At the Boltzmann equation in r²SCAN, with Ta's mass set to 92.9 level, wolframite-type ScTaO₄ (P2/c, monoclinic) (temperature: 300, mass of: Ta, mass: 92.9) shows a relative coherence contribution to the lattice thermal conductivity at 300 K (BTE, r2SCAN, one element's mass changed) of 4.52 %, a four-phonon contribution to the total scattering rate of heat-carrying phonons at 300 K with one element's mass modified (BTE, r2SCAN) of 3.3 %, a mean free path above which phonons carry half of the heat at 300 K (Boltzmann transport equation, r²SCAN, altered mass for one element) of 30.4 nm, a κph,a (300 K, r2SCAN BTE, modified mass for one atomic species) of 10.72 W/(m K), a b-axis lattice thermal conductivity at 300 K (BTE, r2SCAN) with the atomic mass of one element changed of 7.73 W/(m K) and a phonon thermal conductivity in the c direction at 300 K from the BTE with r2SCAN force constants and one element assigned a different mass of 12.81 W/(m K). At the Boltzmann equation in r²SCAN+rVV10, with Te's mass set to 79 level, AgZn₂AlTe₄ (I-42m, tetragonal) (temperature: 300, mass of: Te, mass: 79.0) shows a relative coherence contribution to the lattice thermal conductivity at 300 K (BTE, r2SCAN, one element's mass changed) of 2.17 %, a four-phonon contribution to the total scattering rate of heat-carrying phonons at 300 K with one element's mass modified (BTE, r2SCAN) of 18.2 %, a mean free path above which phonons carry half of the heat at 300 K (Boltzmann transport equation, r²SCAN, altered mass for one element) of 142.8 nm, a κph,a (300 K, r2SCAN BTE, modified mass for one atomic species) of 4.15 W/(m K), a b-axis lattice thermal conductivity at 300 K (BTE, r2SCAN) with the atomic mass of one element changed of 4.15 W/(m K) and a phonon thermal conductivity in the c direction at 300 K from the BTE with r2SCAN force constants and one element assigned a different mass of 3.68 W/(m K). According to Boltzmann equation in r²SCAN, with Ti's mass set to 181, LuTiTaO₆ (P2₁/c, monoclinic) (temperature: 300, mass of: Ti, mass: 181.0) has a relative coherence contribution to the lattice thermal conductivity at 300 K (BTE, r2SCAN, one element's mass changed) of 14.47 %, a four-phonon contribution to the total scattering rate of heat-carrying phonons at 300 K with one element's mass modified (BTE, r2SCAN) of 7.1 %, a mean free path above which phonons carry half of the heat at 300 K (Boltzmann transport equation, r²SCAN, altered mass for one element) of 23.6 nm, a κph,a (300 K, r2SCAN BTE, modified mass for one atomic species) of 4.92 W/(m K), a b-axis lattice thermal conductivity at 300 K (BTE, r2SCAN) with the atomic mass of one element changed of 3.65 W/(m K) and a phonon thermal conductivity in the c direction at 300 K from the BTE with r2SCAN force constants and one element assigned a different mass of 2.61 W/(m K). At the Boltzmann equation in r²SCAN, with Ga's mass set to 27 level, Ga₂SiO₅ (P-1, triclinic) (temperature: 300, grain: 20, mass of: Ga, mass: 27.0) shows a relative coherence contribution to the lattice thermal conductivity at 300 K (BTE, r2SCAN, one element's mass changed) of 8.46 %, a four-phonon contribution to the total scattering rate of heat-carrying phonons at 300 K with one element's mass modified (BTE, r2SCAN) of 4.0 %, a mean free path above which phonons carry half of the heat at 300 K (Boltzmann transport equation, r²SCAN, altered mass for one element) of 56.1 nm, a κph,a (300 K, r2SCAN BTE, modified mass for one atomic species) of 11.60 W/(m K), a b-axis lattice thermal conductivity at 300 K (BTE, r2SCAN) with the atomic mass of one element changed of 10.64 W/(m K) and a phonon thermal conductivity in the c direction at 300 K from the BTE with r2SCAN force constants and one element assigned a different mass of 11.72 W/(m K).